First-principles data

Compound; Symmetry; Case; Method; Result
AuCuSn2; P-3m1; -1.2% uniaxial strain along [0001]; PET-OMAD-S (machine-learned potential); "total energy per atom referenced to zero strain 0.922 meV atom⁻¹; stress along the uniaxial loading direction (positive for tension) -1.198 GPa"
NiAlCo; P3m1, no. 156; -; SevenNet-0 (machine-learned potential); minimum optical phonon frequency ω_min at the Γ point (imaginary modes negative) 135.8 cm^-1
BAl3P2As2; P3m1; -; PET-OMAD-S (machine-learned potential); compression modulus 85 GPa
AlLuLa2O6; C2/m, no. 12; -; DFT (PBE); directionally averaged hole effective mass (harmonic mean) 1.371 m0